[harmonic transition-state theory on optB88-vdW//rev-vdW-DF2] CH2CHCCH(a) → CHCHCCH(a) + H(a) on the Ru(10-15) facet (remark: the same calculation in rev-vdW-DF2 missed its lab check on barriers): log10 of the forward rate constant in s⁻¹ at 200 °C = 8.3, log10 of the forward rate constant in s⁻¹ at 300 °C = 9.1, log10 of the forward rate constant in s⁻¹ at 400 °C = 9.7, log10 of the backward rate constant in site⁻¹ s⁻¹ at 300 °C and unit coverages = 7.1, base-10 logarithm of the reactive sticking coefficient at 300 °C = 0.0